With r2SCAN, we obtain for an H atom (neighbours Zn at 1.58 Å (which has 3 O), Ga at 1.79 Å (4 O); nearest O at 2.34 and 2.59 Å) at an O vacancy holding one H (charge 0; as H on metal; the missing O was bonded to 1 Ga and 3 Zn; nearest metals Zn at 1.8 Å, Ga at 1.9 Å, Zn at 1.9 Å, Zn at 2.0 Å and Zn at 3.7 Å) in amorphous Ga-Zn oxide (Ga:Zn = 1:1) (remark: a learned potential made the glass; it may ionize in a larger cell; this form is never the stable one in HSE06) a s-orbital spin population in the atom's PAW sphere of 0.024 electrons.
With HSE06 on r²SCAN geometries, we obtain for an In atom (neighbours O at 2.11, 2.11, 2.12, 2.24 and 2.39 Å; nearest metal Ga at 2.87 Å; 4.89 Å from the defect) at an O vacancy holding one H (charge 0; as H on metal; the missing O was bonded to 1 In, 1 Ga and 1 Zn; nearest metals In at 1.5 Å, Ga at 1.8 Å, Zn at 2.2 Å, Zn at 3.4 Å and Zn at 3.5 Å) in amorphous InGaZnO4 of low density (5.24 g/cm³) (remark: a learned potential made the glass; this form is never the stable one in HSE06) a s-orbital spin population in the atom's PAW sphere of 0.007 electrons, a spin-up minus spin-down p occupancy of the atom's PAW sphere of 0.003 electrons and a l = 2 spin population in the atom's PAW augmentation sphere of 0.000 electrons.
Calculations on an O atom (neighbours Ga at 1.89 Å (which has 4 O), Ga at 1.90 Å (4 O), Ga at 1.96 Å (3 O); 2.48 Å from the defect) at an O vacancy holding one H (charge 0; as H on metal; the missing O was bonded to 1 In, 1 Ga and 1 Zn; nearest metals Ga at 1.8 Å, Zn at 2.2 Å, In at 2.5 Å, Zn at 3.2 Å and Ga at 3.2 Å) in amorphous In-Ga-Zn oxide (In:Ga:Zn = 1:2:1) with HSE06 on r²SCAN geometries (remark: a learned potential made the glass; this form is never the stable one in HSE06) yield a s-orbital spin population in the atom's PAW sphere of 0.013 electrons and a spin-up minus spin-down p occupancy of the atom's PAW sphere of 0.055 electrons.
Calculations on an In atom (neighbours O at 2.03 and 2.05 Å; H at 2.30 Å; nearest metal Zn at 3.17 Å; 2.3 Å from the defect) with the most spin in its sphere at an O vacancy holding one H (charge 0; as H on metal; the missing O was bonded to 1 In and 2 Zn; nearest metals Zn at 1.8 Å, Zn at 1.9 Å, In at 2.5 Å, Zn at 2.8 Å and In at 3.0 Å) in amorphous indium gallium zinc oxide with an atomic ratio of In:Ga:Zn = 1:1:4 with r2SCAN (remark: a learned potential made the glass; this form is never the stable one in HSE06) yield a s-orbital spin population in the atom's PAW sphere of 0.187 electrons, a spin-up minus spin-down p occupancy of the atom's PAW sphere of 0.094 electrons and a l = 2 spin population in the atom's PAW augmentation sphere of -0.002 electrons.
Calculations on an In atom (neighbours O at 2.07, 2.15, 2.22 and 2.23 Å; nearest metal Zn at 3.12 Å; 2.8 Å from the defect) with the most spin in its sphere at an O vacancy holding one H (charge 0; as H on metal; the missing O was bonded to 3 In; nearest metals In at 2.0 Å, In at 2.3 Å, Zn at 2.8 Å, In at 2.8 Å and Zn at 3.2 Å) in amorphous In-Zn oxide (In:Zn = 1:1) with r2SCAN (remark: a learned potential made the glass; it may ionize in a larger cell; this form is never the stable one in HSE06) yield a s-orbital spin population in the atom's PAW sphere of 0.092 electrons, a spin-up minus spin-down p occupancy of the atom's PAW sphere of 0.056 electrons and a l = 2 spin population in the atom's PAW augmentation sphere of 0.012 electrons.
Calculations on a Zn atom (neighbours O at 1.92, 2.01 and 2.14 Å; nearest metal Zn at 2.68 Å; 3.04 Å from the defect) with the most spin in its sphere at an O vacancy holding one H (charge 0; as H on metal; the missing O was bonded to 3 In; nearest metals In at 2.0 Å, In at 2.0 Å, In at 2.3 Å, Zn at 2.8 Å and Zn at 3.0 Å) in amorphous indium gallium zinc oxide with an atomic ratio of In:Ga:Zn = 4:2:3 with LAK on r²SCAN geometries (remark: a learned potential made the glass; it may ionize in a larger cell; this form is never the stable one in HSE06) yield a s-orbital spin population in the atom's PAW sphere of 0.123 electrons, a spin-up minus spin-down p occupancy of the atom's PAW sphere of 0.074 electrons and a l = 2 spin population in the atom's PAW augmentation sphere of -0.012 electrons.
Calculations on a Ga atom (neighbours O at 1.87, 1.88, 1.90, 1.95 and 2.25 Å; nearest metal Ga at 2.89 Å; 2.99 Å from the defect) at an O vacancy with one H 2.9 Å away (charge 0; as H on metal; the missing O was bonded to 3 Ga; the metals nearest to the vacant site are Ga at 1.7 Å, Ga at 1.8 Å, Ga at 2.2 Å, Ga at 3.4 Å and Ga at 3.4 Å) in amorphous Ga-Zn-O with Ga:Zn = 5:1 with HSE06 on r²SCAN geometries (remark: a learned potential made the glass; this form is never the stable one in HSE06) yield a s-orbital spin population in the atom's PAW sphere of 0.004 electrons, a spin-up minus spin-down p occupancy of the atom's PAW sphere of 0.005 electrons and a l = 2 spin population in the atom's PAW augmentation sphere of 0.001 electrons.
Calculations on a Zn atom (neighbours O at 1.90 and 1.99 Å; H at 1.69 Å; nearest metal In at 2.77 Å; 1.69 Å from the defect) at an O vacancy holding one H (charge 0; as H on metal; the missing O was bonded to 2 In and 1 Zn; nearest metals Zn at 1.8 Å, In at 2.2 Å, In at 2.3 Å, Zn at 2.9 Å and Ga at 3.5 Å) in amorphous indium gallium zinc oxide with an atomic ratio of In:Ga:Zn = 2:1:2 with LAK on r²SCAN geometries (remark: a learned potential made the glass; it may ionize in a larger cell; this form is never the stable one in HSE06) yield a s-orbital spin population in the atom's PAW sphere of 0.056 electrons, a spin-up minus spin-down p occupancy of the atom's PAW sphere of 0.065 electrons and a l = 2 spin population in the atom's PAW augmentation sphere of 0.004 electrons.
Calculations on an In atom (neighbours O at 2.09, 2.13, 2.15, 2.20 and 2.26 Å; nearest metal Zn at 3.15 Å; 2.28 Å from the defect) at an O vacancy with one H 2.9 Å away (charge 0; as H on metal; the missing O was bonded to 3 In and 1 Zn; the metals nearest to the vacant site are In at 2.1 Å, In at 2.2 Å, Zn at 2.3 Å, In at 2.3 Å and In at 3.6 Å) in amorphous indium gallium zinc oxide with an atomic ratio of In:Ga:Zn = 4:1:1 with LAK on r²SCAN geometries (remark: a learned potential made the glass; it may ionize in a larger cell; this form is never the stable one in HSE06) yield a s-orbital spin population in the atom's PAW sphere of 0.006 electrons, a spin-up minus spin-down p occupancy of the atom's PAW sphere of 0.000 electrons and a l = 2 spin population in the atom's PAW augmentation sphere of 0.002 electrons.
Calculations on a Zn atom (neighbours O at 1.93, 2.07 and 2.17 Å; H at 1.59 Å; nearest metal Ga at 2.72 Å; 1.59 Å from the defect) at an O vacancy with one H 2.3 Å away (charge 0; as H on metal; the missing O was bonded to 1 Ga and 2 Zn; the metals nearest to the vacant site are Ga at 1.7 Å, Zn at 1.8 Å, Zn at 2.2 Å, Zn at 2.6 Å and Ga at 3.2 Å) in amorphous indium gallium zinc oxide with an atomic ratio of In:Ga:Zn = 1:3:6 with r2SCAN (remark: a learned potential made the glass; this form is never the stable one in HSE06) yield a s-orbital spin population in the atom's PAW sphere of -0.006 electrons, a spin-up minus spin-down p occupancy of the atom's PAW sphere of 0.017 electrons and a l = 2 spin population in the atom's PAW augmentation sphere of 0.030 electrons.
With LAK on r²SCAN geometries, we obtain for an In atom (neighbours O at 2.11, 2.17, 2.17, 2.18 and 2.21 Å; nearest metal Ga at 3.11 Å; 2.64 Å from the defect) at an O vacancy with one H 3.4 Å away (charge 0; as H on metal; the missing O was bonded to 3 In and 1 Zn; the metals nearest to the vacant site are Ga at 1.7 Å, In at 1.8 Å, In at 2.3 Å, Zn at 2.9 Å and In at 3.6 Å) in amorphous indium gallium zinc oxide with an atomic ratio of In:Ga:Zn = 2:1:1 (remark: a learned potential made the glass; this form is never the stable one in HSE06) a s-orbital spin population in the atom's PAW sphere of 0.004 electrons, a spin-up minus spin-down p occupancy of the atom's PAW sphere of 0.003 electrons and a l = 2 spin population in the atom's PAW augmentation sphere of 0.001 electrons.
Calculations on a Zn atom (neighbours O at 1.97, 1.97, 1.99 and 2.04 Å; nearest metal Zn at 2.93 Å; 4.66 Å from the defect) at an O vacancy with one H 2.1 Å away (charge 0; as H on metal; the missing O was bonded to 4 Zn; the metals nearest to the vacant site are Zn at 1.9 Å, Zn at 2.0 Å, Zn at 2.1 Å, Zn at 2.4 Å and Zn at 2.7 Å) in amorphous In-Zn-O with In:Zn = 1:5 with LAK on r²SCAN geometries (remark: a learned potential made the glass; it may ionize in a larger cell; this form is never the stable one in HSE06) yield a s-orbital spin population in the atom's PAW sphere of 0.003 electrons, a spin-up minus spin-down p occupancy of the atom's PAW sphere of 0.002 electrons and a l = 2 spin population in the atom's PAW augmentation sphere of 0.000 electrons.
Calculations on an H atom (neighbours Zn at 1.59 Å (which has 3 O), Zn at 1.88 Å (4 O); nearest O at 2.56 and 2.62 Å) at an O vacancy holding one H (charge 0; as H on metal; the missing O was bonded to 4 Zn; nearest metals Zn at 1.9 Å, Zn at 1.9 Å, Zn at 2.2 Å, Zn at 2.7 Å and Zn at 2.9 Å) in amorphous Ga-Zn-O with Ga:Zn = 1:5 with LAK on r²SCAN geometries (remark: a learned potential made the glass; it may ionize in a larger cell; this form is never the stable one in HSE06) yield a s-orbital spin population in the atom's PAW sphere of 0.015 electrons.
With HSE06 on r²SCAN geometries, we obtain for a Ga atom (neighbours O at 1.88, 1.90, 1.94 and 2.34 Å; nearest metal Zn at 2.84 Å; 1.65 Å from the defect) with the most spin in its sphere at an O vacancy (charge +1; the missing O was bonded to 2 Ga and 1 Zn; nearest metals Ga at 1.7 Å, Zn at 1.7 Å, Ga at 2.9 Å, Ga at 3.1 Å and Ga at 3.3 Å) in amorphous indium gallium zinc oxide with an atomic ratio of In:Ga:Zn = 1:4:1 (remark: a learned potential made the glass; this form is never the stable one in HSE06) a s-orbital spin population in the atom's PAW sphere of 0.129 electrons, a spin-up minus spin-down p occupancy of the atom's PAW sphere of 0.094 electrons and a l = 2 spin population in the atom's PAW augmentation sphere of 0.006 electrons.
With LAK on r²SCAN geometries, we obtain for an O atom (neighbours Ga at 1.88 Å (which has 3 O), Zn at 1.93 Å (4 O), Zn at 2.00 Å (5 O), Zn at 2.09 Å (4 O); 2.92 Å from the defect) at an O vacancy holding one H (charge 0; as H on metal; the missing O was bonded to 1 Ga and 2 Zn; nearest metals Zn at 1.7 Å, Ga at 1.9 Å, Zn at 2.3 Å, Zn at 3.2 Å and Zn at 3.4 Å) in amorphous Ga-Zn-O with Ga:Zn = 1:2 (remark: a learned potential made the glass; it may ionize in a larger cell; this form is never the stable one in HSE06) a s-orbital spin population in the atom's PAW sphere of 0.007 electrons and a spin-up minus spin-down p occupancy of the atom's PAW sphere of 0.048 electrons.
With LAK on r²SCAN geometries, we obtain for an O atom (neighbours Ga at 1.85 Å (which has 3 O), Ga at 1.92 Å (4 O), Zn at 2.48 Å (5 O), In at 2.49 Å (6 O); 2.53 Å from the defect) at an O vacancy with one H 3.4 Å away (charge 0; as H on metal; the missing O was bonded to 2 In and 2 Ga; the metals nearest to the vacant site are Ga at 1.9 Å, In at 2.0 Å, Zn at 2.2 Å, Ga at 2.9 Å and Zn at 3.7 Å) in amorphous indium gallium zinc oxide with an atomic ratio of In:Ga:Zn = 3:2:1 (remark: a learned potential made the glass; this form is never the stable one in HSE06) a s-orbital spin population in the atom's PAW sphere of 0.006 electrons and a spin-up minus spin-down p occupancy of the atom's PAW sphere of 0.063 electrons.